Computed values

Ruddlesden-Popper Ba₂ZrS₄ by r2SCAN+rVV10 → nearest neighbours (Zr–S) 2.48 Å, nearest neighbours (Ba–S) 3.07 Å
trigonal Li₂BaMnV₂O₈ [P3̄] by r2SCAN+U → elastic constant (C11) 147 GPa, elastic constant (C12) 61.6 GPa, elastic constant (C13) 50.7 GPa, elastic constant (C33) 137 GPa, elastic constant (C44) 44.4 GPa, elastic constant (C14) -3.4 GPa
monoclinic CsMnInTe₃ [C2/c] by r2SCAN+rVV10 → largest spin moment within a sphere 4.32 μB, best other order less best altermagnet -31 meV per magnetic atom
cubic BaSrHgSn [F4̄3m] by r²SCAN → electron density of states mass 0.93 m_e, effective density of conduction states at 300 K 2.3e+19 per cm³, distance to the next conduction band 0.87 eV, hole mass 0.24 m_e, hole density of states mass 1.4 m_e, effective density of valence states at 300 K 4e+19 per cm³